First-principles data

Sc2CI2 in #166; r2SCAN+rVV10; exfoliation energy: 17.6 meV Å⁻²
2H-PbI2 in #164; r2SCAN+rVV10; exfoliation energy: 11.2 meV Å⁻²
ordered ZrTeBr0.5Cl0.5 in #31; r2SCAN+rVV10; exfoliation energy: 16.5 meV Å⁻²
Ac2BiI2 in #164; vdW-DF3-opt2; exfoliation energy: 12.9 meV Å⁻²
YGeCl5 in #11; r2SCAN+D4; exfoliation energy: 17.6 meV Å⁻²
1T-NiTe2 in P-3m1; r2SCAN+rVV10; exfoliation energy: 35.8 meV Å⁻²
Ac2AsBr2 in #164; vdW-DF3-opt2; exfoliation energy: 13.2 meV Å⁻²
La2SbI2 in #164; vdW-DF3-opt2; exfoliation energy: 13.3 meV Å⁻²
MnBrCl in #25; r2SCAN+rVV10; exfoliation energy: 12.0 meV Å⁻²
Sc2SiI2 in R-3m; r2SCAN+rVV10; exfoliation energy: 15.0 meV Å⁻²
1T-HfTe2 in P-3m1; r2SCAN+D4; exfoliation energy: 14.9 meV Å⁻²
NaOH in Cmc21; r2SCAN+rVV10; exfoliation energy: 26.1 meV Å⁻²
GdSeCl in #59; r2SCAN+rVV10; exfoliation energy: 14.0 meV Å⁻²
CrOF in Pmmn; r2SCAN+U+rVV10; exfoliation energy: 26.6 meV Å⁻²; exfoliation energy per unit area without the van der Waals term: 8.8 meV Å⁻²
HfS2 in #194; r2SCAN+rVV10; exfoliation energy: 17.1 meV Å⁻²
ordered Zr0.5Ti0.5Se2 in #10; optB86b-vdW; exfoliation energy: 25.5 meV Å⁻²
Cs3I2 in R-3m; vdW-DF3-opt2; exfoliation energy: 14.5 meV Å⁻²